Cu₂Al₂STe₃ (space group C2) / LDA (remark: doubtful) / mean high-frequency relative permittivity: 9.513 / n_∞ (orientational average): 3.084